{"formula": "C", "sg": "Fd-3m", "case": "Ru on C's site", "xc": "DD-RSH-CAM", "luminescence band width at room temperature for capture of a hole by the defect with charge -1 [eV]": 0.43}
{"formula": "scandium-doped wurtzite GaN (25% of cation sites)", "case": "(0001) growth plane, -1% biaxial strain, disorder represented by a single quasi-random Ga36Sc12N48 supercell", "xc": "DFT-LDA", "remark": "not checked against measurements", "kt2 (electromechanical coupling) [%]": 4.9}
{"formula": "reaction IrOF2(g) → IrOF(g) + F(g)", "xc": "CCSD(T)//ωB97X-D3(BJ)", "remark": "not checked against measurements; some of this molecule's thresholds have a large triples correction", "D_0 [eV]": 2.98}
{"formula": "O at the Rh(111)/TiN(111) coincidence interface with Ti-terminated TiN", "case": "one solute per 1.00 nm² of interface, lattice-matched at 16:13 surface cells with a 13.9° twist, mismatch strain of -0.4% and -0.4% taken up by TiN", "xc": "GGA-PBEsol", "remark": "the same calculation in r2SCAN missed its lab check; an idealized interface, with no sites tried inside the TiN; the conductor would break within itself first", "Rice-Wang change in work of separation per solute atom, solute on the TiN fracture surface (negative if embrittling) [eV]": -3.85}
{"formula": "clean (-111) facet of m-HfO2", "case": "band of the rock of CH3 bonded to N (the highest in wavenumber of 3 such; one mode per cell) at the reacting site after the step SiMe3(NMe2) → SiMe3* + NMe2*, computational cell 1.3 nm² in area", "xc": "r2SCAN+rVV10", "remark": "the product may have lower forms", "proportion of the band due to the named motion [%]": 74}
{"formula": "bare AlN(10-10)", "case": "surface Al atom (bonded to 3 N, and to Cl of the adsorbate; level with the adsorbate-free surface's top heavy atom) beside intact adsorbed AlMe2Cl, coverage 1.08 per nm²", "xc": "PBEsol ΔSCF on r2SCAN+rVV10 geometries", "remark": "its lab check passed, but had no case like this; at best metastable, as a reacted form is lower", "Al 2p3/2 relative binding energy (substrate line set to zero) [eV]": 0.58}
{"formula": "dissociation of adsorbed C2H6 into C2H5* and H* on Al-terminated θ-CuAl2(001)", "xc": "harmonic transition-state theory on r2SCAN+rVV10//rev-vdW-DF2", "remark": "the same calculation in rev-vdW-DF2 missed its lab check on barriers", "log10 of the rate constant of the forward reaction in s⁻¹ at 200 °C": -1.4, "log10 of the rate constant of the forward reaction in s⁻¹ at 300 °C": 0.8, "log10 of the rate constant of the forward reaction in s⁻¹ at 400 °C": 2.3, "lg(k_rev/s⁻¹) at 300 °C, site-normalised, unit coverages": 4.2, "log10 of the reaction probability per gas-surface collision at 300 °C": -11.2}
{"formula": "clean Ru(0001)", "case": "O atom (bonded to 2 H, and to Ru of the surface) of intact adsorbed H2O, at a coverage of 0.99/nm²", "xc": "r2SCAN ΔSCF on r2SCAN+rVV10 geometries", "remark": "not checked against measurements", "O 1s binding energy shift relative to O bonded to 2 H in gas-phase H2O, with the work function of the adsorbate-free surface added [eV]": -1.63, "initial-state contribution to ΔCEBE(O 1s) w.r.t. O bonded to 2 H in an isolated H2O molecule, with the work function φ of the adsorbate-free slab added [eV]": 2.43, "screening contribution to the O 1s binding energy shift with respect to O bound to 2 H in gaseous H2O, with the work function of the adsorbate-free surface added [eV]": -4.06}
{"formula": "otherwise H-terminated Si(110)", "case": "gain peak (mostly the Si-H stretch of SiH bonded to three Si) in the infrared difference spectrum (after less before, reacting groups only, field normal to the surface, 20 cm-1 line width) of the step SiH2Cl2(g) → SiHCl2* + H* (at two bonded surface atoms (bare Ge and bare Ge)), computational cell 1.3 nm² in area", "xc": "r2SCAN+rVV10", "remark": "the product may have lower forms", "harmonic wavenumber [cm-1]": 2167}
{"formula": "the aqueous conversion of [MoO2(H3SiO4)2(H2O)2] (distorted octahedral, singlet, ligand bound by 2 O, protonated at O ×6) to [MoO2(H3SiO4)2(H2O)] (trigonal bipyramidal, singlet, ligand bound by 2 O, protonated at O ×6)", "case": "balanced by liquid water; ligand, in any protonation state: silicate", "xc": "LC-ωPBE-D3(BJ)/SMD//B3LYP-D4 with no outer waters", "remark": "not checked against measurements", "ΔG° at 25 °C [kJ mol⁻¹]": -3.9}
{"formula": "isolated system of one neutral beryllium atom and one neutral calcium atom", "case": "most stable electronic state found within the spin-unrestricted approach", "xc": "scalar-relativistic r2SCAN", "⟨S²⟩ value at R = 1.3 Å": 2.13, "⟨S²⟩ value at R = 1.4 Å": 2.18, "⟨S²⟩ value at R = 1.5 Å": 2.21, "⟨S²⟩ value at R = 1.6 Å": 2.20, "⟨S²⟩ value at R = 1.8 Å": 2.15, "⟨S²⟩ value at R = 2 Å": 2.12}
{"formula": "amorphous Si4O5N2", "case": "one Ar atom", "xc": "transition-state theory on rev-vdW-DF2 on r2SCAN+rVV10 geometries", "remark": "not checked against measurements; a learned potential made the glass; uncertain by an order of magnitude or more; a real film may be far more permeable", "dilute-gas permeability at 25 °C (log10 of the value in mol/(m s Pa), median of 5 cells)": -50.7, "dilute-gas permeability at 200 °C (log10 of the value in mol/(m s Pa), median of 5 cells)": -37.1, "dilute-gas permeability at 400 °C (log10 of the value in mol/(m s Pa), median of 5 cells)": -30.2, "dilute-gas permeability at 900 °C (log10 of the value in mol/(m s Pa), median of 5 cells)": -23.2}